r²SCAN+rVV10 gives monolayer Bi2Se3 on a polar monolayer of α-In2Se3 (1×1 on 1×1 cells, the polar layer strained to fit, as the polar layer's dipole switches from away from Bi2Se3 to toward it) (remark: not checked against measurements) a change in the vacuum-to-vacuum electrostatic potential difference, Δ(φ_above − φ_below) of 2.510 V.